Computed values

Within HSE06 on r²SCAN geometries, an O atom (bonded to 2 In and 2 Zn at 1.94 to 2.32 Å) in low-density non-crystalline InGaZnO4 (mass density 5.53 g/cm³) (quenched sample no. 4, free of defects) (remark: such values missed their lab check; a learned potential made the glass; the sign means little, as η is near 1) is found to have a ¹⁷O quadrupole coupling constant (C_Q) of 1.08 MHz.